Simulation summary

We ran HSE12 on V2TiO5 (space group Cmcm) and found that its magnetic moment is 0.50 μB/atom.

When the (110) surface of Mn2As (space group F-43m) (7.7 Å film) is calculated with DFT-PBEsol (remark: doubtful), the magnetic moment is 0.29 μB/atom.